Simulation summary

Within r2SCAN meta-GGA, Ca2CrN2 in C2/m is found to have a bulk modulus B of 88 GPa.

La4SbAs2Se in No. 10 was studied in r2SCAN+rVV10, where its bulk modulus B equals 69 GPa.

Within r2SCAN meta-GGA, Ca2RhSn8 in No. 123 is found to have a bulk modulus B of 60 GPa.

Ca2Rh4ZnSb3 in P-4m2 was studied in r2SCAN meta-GGA, where its bulk modulus B equals 112 GPa.

Within r2SCAN meta-GGA, HfZr12Al3 in P4/mmm is found to have a bulk modulus B of 98 GPa.

Within r2SCAN meta-GGA, CuPdTe4 in No. 10 is found to have a bulk modulus B of 62 GPa.

Zr3IrS in No. 63 was studied in r2SCAN meta-GGA, where its bulk modulus B equals 140 GPa.

Within r2SCAN meta-GGA, Ti4Pd3Cu4 in No. 71 is found to have a bulk modulus B of 160 GPa.

Within r2SCAN meta-GGA, Ni4Rh4Cu in No. 139 is found to have a bulk modulus B of 217 GPa.

Within r2SCAN meta-GGA, CaMg14ZnO16 in No. 123 is found to have a bulk modulus B of 162 GPa.

Within r2SCAN meta-GGA, MgPd4Zn2Ga in No. 123 is found to have a bulk modulus B of 143 GPa.

Within r2SCAN+rVV10, RbSbS2 in P-1 is found to have a bulk modulus B of 22 GPa.

LaAu2Al3 in No. 191 was studied in r2SCAN meta-GGA, where its bulk modulus B equals 107 GPa.

FeCoRhPt in No. 119 was studied in r2SCAN meta-GGA, where its bulk modulus B equals 209 GPa.

Ca2CrWO6 in No. 2 was studied in r2SCAN+U, where its bulk modulus B equals 185 GPa.

Within r2SCAN meta-GGA, KCO2N5 in No. 14 is found to have a bulk modulus B of 15 GPa.

Within r2SCAN meta-GGA, TiMnRhAl in No. 119 is found to have a bulk modulus B of 146 GPa.

Within r2SCAN meta-GGA, MgHfP2 in No. 166 is found to have a bulk modulus B of 96 GPa.

SrLa2Mg9 in No. 166 was studied in r2SCAN meta-GGA, where its bulk modulus B equals 34 GPa.

Within r2SCAN+U, BaMn2Si2O7 in No. 15 is found to have a bulk modulus B of 67 GPa.

Within r2SCAN meta-GGA, IrSe2 in Pnma is found to have a bulk modulus B of 99 GPa.

Zr2AgAl2 in No. 127 was studied in r2SCAN meta-GGA, where its bulk modulus B equals 114 GPa.

Within r2SCAN meta-GGA, Nd2Co12P7 in P-6 is found to have a bulk modulus B of 191 GPa.

Within r2SCAN meta-GGA, Ag2NiMn2S6 in No. 12 is found to have a bulk modulus B of 47 GPa.

Within r2SCAN meta-GGA, AgNiSe2 in No. 166 is found to have a bulk modulus B of 82 GPa.

Within r2SCAN+rVV10, SrIn2P2 in No. 166 is found to have a bulk modulus B of 59 GPa.

Within r2SCAN meta-GGA, La2Rh2Ga in No. 64 is found to have a bulk modulus B of 84 GPa.

Within r2SCAN meta-GGA, HfMn4B2 in No. 65 is found to have a bulk modulus B of 156 GPa.

Within r2SCAN meta-GGA, NbOsSb in No. 216 is found to have a bulk modulus B of 196 GPa.

Sc4TeSe3 in Pmmm was studied in r2SCAN meta-GGA, where its bulk modulus B equals 80 GPa.

K2NaAlAs2 in Ibam was studied in r2SCAN+rVV10, where its bulk modulus B equals 27 GPa.

Within r2SCAN meta-GGA, CaPd3Ga2 in No. 191 is found to have a bulk modulus B of 117 GPa.